[r²SCAN+rVV10] α-cristobalite SiO2(101) with 4.9 single silanols per nm², reaction O-GaMe2* + OH → O-GaMe(CH2)* + H2O (hydrogen abstraction by a radical; following O-H* + GaMe3 → O-GaMe2* + CH4; the grafted Ga is bonded to one O and one OH of the surface), 1.63 nm² cell: vacuum-referenced highest occupied level of the unreacted slab = -6.75 eV, position of the initial slab's lowest empty electronic state relative to E_vac = -1.49 eV, slab HOMO energy vs. vacuum after reaction (any gas-phase product removed) = -5.97 eV, position of the reacted slab's lowest empty electronic state relative to E_vac after release of any product gas = -2.86 eV
[r²SCAN+rVV10] hydroxylated wurtzite ZnO(0001) (5.6 nm⁻² bridging OH), etch step *Zn + *OH + HF(g) + H2O(g) → *Zn-F + H2O(g) + H2O(g) (HF turning OH into H2O, with H2O as the proton's relay), 1.08 nm² cell (remark: the polar slab has an unscreened field): vacuum-aligned HOMO level of the starting slab = -4.23 eV, lowest unoccupied orbital energy of the initial slab on the absolute vacuum scale = -2.70 eV
[r²SCAN+rVV10] hydroxylated monoclinic-phase HfO₂(001) at 7.6 bridging OH per nm², reaction O-H* + (O)2GaMe* → (O)3Ga* + CH4 (later ligand exchange; following O-H* + GaMe3 → O-GaMe2* + CH4 and then O-H* + O-GaMe2* → (O)2GaMe* + CH4; the grafted Ga is bonded to three O of the surface), 1.06 nm² cell (remark: may be largely strain): slab HOMO energy vs. vacuum after reaction (any gas-phase product removed) = -6.80 eV, position of the reacted slab's lowest empty electronic state relative to E_vac after release of any product gas = -2.60 eV, outward dipole moment change Δμ per cell after the reaction step, relative to the surface before it, excluding any gas-phase product = -0.23 e Å
[r²SCAN+rVV10] H/Ge(111) at a coverage of one H on every top-layer Ge atom, etch step (*Ge)GeHCl2 + H2O(g) → *GeH + GeHCl2(OH)(g) (H2O breaking the last Ge-Ge back bond), 1.25 nm² cell (remark: its k-points omit Γ, so the gap may be too wide): vacuum-aligned HOMO level of the starting slab = -5.13 eV, lowest unoccupied orbital energy of the initial slab on the absolute vacuum scale = -3.64 eV, slab HOMO energy vs. vacuum after reaction, with any gas-phase product removed = -4.69 eV
[r²SCAN+rVV10] H/Si(111) at a coverage of one H on every top-layer Si atom, etch step (*Si)2SiI2 + HI(g) → (*Si)SiI3 + *SiH (HI breaking the Si-Si back bond; once the site has reacted with 1 HI), 1.15 nm² cell (remark: its k-points omit Γ, so the gap may be too wide): vacuum-aligned HOMO level of the starting slab = -5.36 eV, lowest unoccupied orbital energy of the initial slab on the absolute vacuum scale = -3.89 eV
[r²SCAN+rVV10] amorphous Si3N4 with 4.3 NH2 and 4.3 NH per nm², etch step (*N)2(*NH)Si(NH2) + HF(g) + NH3(g) → (*N)(*NH)SiF(NH2) + *NH + NH3(g) (HF breaking the Si-N back bond (to *N), with NH3 as the proton's relay), at the Si that starts bonded to N at 1.71, N at 1.71, N at 1.81 and N at 1.85 Å, whose 1.81 Å bond breaks, 1.16 nm² cell (remark: one patch of a glass that a learned potential made; one site of one small amorphous model; the surface is metastable, as it has a lower form): vacuum-aligned HOMO level of the starting slab = -4.52 eV, lowest unoccupied orbital energy of the initial slab on the absolute vacuum scale = -0.78 eV
[r²SCAN+rVV10] diamond(100)(2×1) with a single H on every dimer atom, etch step (*C)2(*CH)CH + CF3(g) → (*C)2(*CH)C• + CHF3(g) (CF3• taking H), 1.01 nm² cell (remark: its k-points omit Γ, so the gap may be too wide): vacuum-aligned HOMO level of the starting slab = -4.66 eV, lowest unoccupied orbital energy of the initial slab on the absolute vacuum scale = -0.30 eV, slab HOMO energy vs. vacuum after reaction, with any gas-phase product removed = -4.33 eV
[r²SCAN+rVV10] a-Si₂N₂O (1.7 NH₂ nm⁻², 3.4 OH nm⁻², 3.4 NH nm⁻²), etch step (*O)Si(OH)3 + H2O(g) → *OH + Si(OH)4(g) (H2O breaking the last Si-O back bond; once the site has reacted with 2 H2O), at the Si that starts bonded to O at 1.62, O at 1.63, O at 1.63 and O at 1.68 Å, whose 1.68 Å bond breaks, 1.18 nm² cell (remark: one patch of a glass that a learned potential made; one site of one small amorphous model; the surface is metastable, as it has a lower form): vacuum-aligned HOMO level of the starting slab = -5.47 eV, lowest unoccupied orbital energy of the initial slab on the absolute vacuum scale = -1.11 eV, Δμ⊥ per cell (initial surface → TS, outward positive) = 0.06 e Å, transition-state Hirshfeld charge of the reacting silicon atom = 0.54 e